{"compound": "PbSnSe2Te", "system": "neutral missing selenium atom (next to 3 Sn) in a sheet, 35-atom cell", "method": "DFT (PBE)", "height difference Δz between the highest and lowest atoms [Å]": 8.077, "mean radial displacement of the defect's first coordination shell (positive outward) [Å]": 0.211, "maximum host-atom displacement Δr_max [Å]": 0.650}
{"compound": "HfZrSe4", "system": "neutral Hf-on-Zr antisite in a sheet, 24-atom cell", "method": "r2SCAN meta-GGA", "height difference Δz between the highest and lowest atoms [Å]": 3.116, "mean radial displacement of the defect's first coordination shell (positive outward) [Å]": -0.024, "maximum host-atom displacement Δr_max [Å]": 0.025}
{"compound": "CuTe", "system": "neutral tellurium antisite on the copper site in a sheet, 32-atom cell", "method": "DFT (PBEsol)", "height difference Δz between the highest and lowest atoms [Å]": 4.705, "mean radial displacement of the defect's first coordination shell (positive outward) [Å]": 0.115, "maximum host-atom displacement Δr_max [Å]": 1.372}
{"compound": "GaTe", "system": "neutral missing tellurium atom in a sheet, 36-atom cell", "method": "DFT (PBEsol)", "height difference Δz between the highest and lowest atoms [Å]": 5.380, "mean radial displacement of the defect's first coordination shell (positive outward) [Å]": -0.388, "maximum host-atom displacement Δr_max [Å]": 0.464}
{"compound": "Tl2O", "system": "N substituting for O in a sheet, 6.25% N", "method": "r2SCAN meta-GGA", "height difference Δz between the highest and lowest atoms [Å]": 3.058, "average distance from the impurity site to the 6 nearest atoms [Å]": 2.544, "per-atom area change ΔA/A_0 [%]": 0.486}
{"compound": "TiS3", "system": "neutral missing sulfur atom (4-fold site) in a sheet, 32-atom cell", "method": "r2SCAN meta-GGA", "height difference Δz between the highest and lowest atoms [Å]": 5.758, "mean radial displacement of the defect's first coordination shell (positive outward) [Å]": 0.136, "maximum host-atom displacement Δr_max [Å]": 0.157}
{"compound": "Sn2GeS2Se4", "system": "neutral Sn-on-Se antisite (site 3 of 4) in a sheet, 27-atom cell", "method": "DFT (PBEsol)", "height difference Δz between the highest and lowest atoms [Å]": 3.794, "mean radial displacement of the defect's first coordination shell (positive outward) [Å]": 0.245, "maximum host-atom displacement Δr_max [Å]": 0.601}
{"compound": "Bi3SbSe3Te3", "system": "neutral missing tellurium atom (next to 4 Bi and 2 Sb) in a sheet, 20-atom cell", "method": "DFT (PBEsol)", "height difference Δz between the highest and lowest atoms [Å]": 7.425, "mean radial displacement of the defect's first coordination shell (positive outward) [Å]": -0.132, "maximum host-atom displacement Δr_max [Å]": 0.279}